r2SCAN predicts that Zn3MoN4 (zinc molybdenum nitride) [Pmn21] has a largest linear electro-optic coefficient of 1.95 pm/V, a max. electro-optic FOM (n³r) of 38.0 pm/V and a maximum n³r/ε with ε along the applied field of 2.75 pm/V.
r2SCAN gives LaBiO4 [P21/c] (at 300 K) an a-axis lattice thermal conductivity of 2.8 W/(m K), a LTC along the b-axis of 4.2 W/(m K) and a c-axis phonon thermal conductivity k_ph of 4.8 W/(m K).